DFT results

rev-vdW-DF2 predicts that substitutional Ti on the Si site 0.7 Å beneath the Si/Ti-terminated (210) surface of TiSi (lattice parameters b < c < a) has a height of Ti above the clean surface's top atoms of -0.36 Å, a displacement of Ti from the lattice site of 0.31 Å, a distance from Ti to the nearest Si of 2.47 Å, a distance from Ti to the nearest Ti of 2.53 Å, a Bader charge of Ti of 0.20 e and a largest displacement of a host atom of 0.15 Å.

rev-vdW-DF2 predicts that substitutional Ti at the Co site 3.8 Å below the Co/Si-terminated CoSi2(110) surface (structural relaxation displaces titanium from the site) (remark: metastable, as the impurity lies lower away from the site) has a height of Ti above the clean surface's top atoms of -3.62 Å, a displacement of Ti from the lattice site of 0.90 Å, a distance from Ti to the nearest Si of 2.39 Å, a Bader charge of Ti of 1.00 e and a largest displacement of a host atom of 0.66 Å.